DFT results

tetragonal intermetallic Al<sub>3</sub>Hf (space group I4/mmm), unsupported (001) film with a thickness of 0.66 nm, made, Al3Ti-type (D022), 3 atomic planes, Al-terminated top and bottom, 300 K, transport direction [110]
functional: PBEsol on rescaled r2SCAN geometries
remark: not checked against measurements
ballistic conductance per width: 5.07 G₀/nm
ballistic conductance per cross-sectional area: 0.592 ×10¹⁵ S/m²
ratio to the bulk's ballistic conductance per area: 1.28
ratio to the bulk's conductivity (at the same constant relaxation time): 0.907

shorted metal-ferroelectric-metal structure of Pca2_1 Hf<sub>0.5</sub>Zr<sub>0.5</sub>O<sub>2</sub>(001) with W(110) as top and bottom electrodes, 8 cation planes thick, ordered alloy, bcc W strained to fit the film, single domain, polarization counted from cubic fluorite, with Si in place of all the outermost cations at its top interface, at the bottom electrode
functional: LDA on r2SCAN+rVV10 geometries
remark: the same calculation in r2SCAN+rVV10 missed its lab check; an interface reacted; includes any change in the interface's bonding
change in the electron barrier on polarization switching (pointing away from the electrode minus toward it): -0.51 eV

•Ge≡Si3 dangling-bond center close to the SiO<sub>2</sub>/relaxed Si<sub>0.75</sub>Ge<sub>0.25</sub>(001) interface, 0.5 Å into the Si0.75Ge0.25 from interface 2, total charge 0, reaction: Ge• + H2O → Ge-OH + H
functional: r2SCAN+rVV10
remark: one path at one site in one model; the released atom ends up bonded, not free; the reactants have a lower arrangement; not checked against measurements
energy of the initial state relative to the neutral dangling bond alone and H2O in the gas: -0.25 eV

beta-gallium oxide (space group C2/m), vacancy on the oxygen sublattice next to a substitutional titanium impurity at the gallium site (V<sub>O</sub>–Ti<sub>Ga</sub>), CN(Ga site) = 6 O at 2.00 Å on average, CN(O site) = 3 Ga at 1.87 Å on average, total moment 1 μ_B in the +2 charge state and 0 μ_B in the +1 charge state, using the metastable structure of the +2 charge state
functional: DD-r2SCAN
remark: one charge is never the lowest (negative U); the pair isn't bound at some charges; such values missed their lab check
relaxation energy (charge +2, from the geometry of charge +1): 1.38 eV
Huang Rhys factor (charge +2, from the geometry of charge +1): 47
effective phonon energy (charge +2, along the +2/+1 configuration coordinate): 25 meV
relaxation energy (charge +1, from the geometry of charge +2): 1.50 eV
Huang Rhys factor (charge +1, from the geometry of charge +2): 43
effective phonon energy (charge +1, along the +2/+1 configuration coordinate): 30 meV

bare α-quartz SiO<sub>2</sub>(0001) surface, dangling bonds closed by siloxane bridges, band of the symmetric Si-C stretch of CH3 bonded to Si (mixed with the motion of the slab's own bonds; one mode per cell) at the reacting site after the step SiMe3(NMe2) → SiMe3* + NMe2*, lateral cell size 1.4 nm²
functional: PBEsol
remark: such values missed their lab check in r2SCAN+rVV10; the product may have lower forms; less sure, as it couples to atoms that were held
harmonic wavenumber: 591 cm-1

N at the Σ9 (114)[1-10] symmetric tilt boundary in face-centred cubic Ir, solute in interstitial positions, 3.19 per nm² of boundary area
functional: PBEsol + SOC + Landauer transport
remark: the same calculation in r2SCAN missed its lab check on pure metals' clean boundaries; a lower structure may exist; may not be converged
specific resistance added to the clean boundary's: 0.057 fΩ m²
specific resistance: 0.641 fΩ m²
mean electron reflection probability: 55.5 %
Landauer conductance per area: 0.8665 ×10¹⁵ S/m²

cubic yttrium oxide, substitutional silicon impurity at the yttrium site next to a substitutional nitrogen impurity at the oxygen site (Si<sub>Y</sub>–N<sub>O</sub>), net charge -2, at the Y lattice position having 6 O atoms 2.25 to 2.33 Å away
functional: r²SCAN
remark: such values missed their lab check, which had only other elements
initial-state Y 3d binding-energy shift from the perfect crystal (one atom 3.0 Å from the defect's centre, the lower in value of 2 sorts there): -0.77 eV
initial-state Y 3d binding-energy shift from the perfect crystal (one atom 3.0 Å from the defect's centre, the higher in value of 2 sorts there): -0.71 eV
initial-state Y 3d binding-energy shift from the perfect crystal (one atom 3.3 Å from the defect's centre): -0.56 eV
initial-state Y 3d binding-energy shift from the perfect crystal (one atom 3.5 Å from the defect's centre): -0.54 eV
initial-state Y 3d binding-energy shift from the perfect crystal (one atom 3.6 Å from the defect's centre): -0.25 eV
initial-state Y 3d binding-energy shift from the perfect crystal (one atom 4.0 Å from the defect's centre): -0.90 eV

gaseous CdBr2 in the saturated vapor over solid CdBr2, layered structure, space group R-3m, 1 formula unit per primitive cell
functional: r2SCAN+rVV10//rev-vdW-DF2
remark: the same calculation in rev-vdW-DF2 missed its lab check on differences between like compounds; melting and decomposition are ignored; the volume may be wrong, to judge by measurements
mole fraction (at the temperature where the vapor pressure is 1 Torr): 0.99

LaF3(0001), reaction La(SCH3)2* + F* + CH3SH(g) → La(SCH3)3* + HF(g) at a top La atom (originally bonded to 9 F), 1.33 nm² cell
functional: ωB97M-V//r2SCAN+rVV10
remark: not checked against measurements
reaction energy of the ligand's uptake: 0.73 eV

Pt(CH<sub>3</sub>)<sub>2</sub>(CO)<sub>2</sub>* → Pt(CH<sub>2</sub>)(CH<sub>3</sub>)(CO)<sub>2</sub>* + H* on Si-terminated PtSi(011) (b < a < c) with 5.7 I nm⁻² preadsorbed, simulation cell of 1.58 nm² in the surface plane
functional: RPBE//rev-vdW-DF2
remark: the surface itself rearranges; the reactant is unbound in this method, so this means little
activation barrier from the adsorbed reactant: 3.66 eV

HfO<sub>2</sub>:Ca (Pca2₁, 6.25% cation-site substitution, 3.12% of O sites vacant for charge balance), in-plane lattice fixed to the polar phase's (001) plane at 0% biaxial strain, most stable orientation of this phase, one Hf<sub>30</sub>Ca<sub>2</sub>O<sub>62</sub> special quasirandom structure
functional: LDA
remark: not checked against measurements
shortest edge of the pseudocubic cell: 4.981 Å
middle edge of the pseudocubic cell: 5.038 Å
longest edge of the pseudocubic cell: 5.190 Å

bare Al(111), surface Al atom (bonded to 9 Al, and to Mo of the adsorbate; 0.1 Å below the adsorbate-free surface's top heavy atom) beside intact adsorbed MoCl5, coverage 0.91 per nm²
functional: RPBE ΔSCF on r2SCAN+rVV10 geometries
remark: its lab check passed, but had no case like this; may be in another magnetic state
core-level Al 2p3/2 binding energy (from the Fermi level, calibrated to one measured line): 71.44 eV
core-level Al 2p3/2 binding-energy shift (relative to the substrate's own line): -1.20 eV